Calculated properties

Formula & System & Method & Remark & Shortest bond from adsorbate Br to surface Mo [Å] & Largest change in Br-H bond length on adsorption [Å] \\
\hline
HBr adsorbed on bare Mo(110) & coverage 0.89 per nm², intact & r2SCAN+rVV10 & at best metastable, as a reacted form is lower in r2SCAN+rVV10 & 2.73 & 0.062 \\